First-principles data

Task: estimate the DFT (LDA) result for MoSeTe (space group P6̄m2).
Answer: volume per atom 21.6 Å^3/atom